According to r2SCAN+rVV10, tetragonal TiIn₇Ga₈Sb₁₆ (titanium indium gallium antimonide) in I-42m has a volume of 31.3 Å³/atom.
At the DFT (LDA) level, orthorhombic InZr₆N₄ (indium zirconium nitride) in Cmcm shows a volume of 14.2 Å³/atom.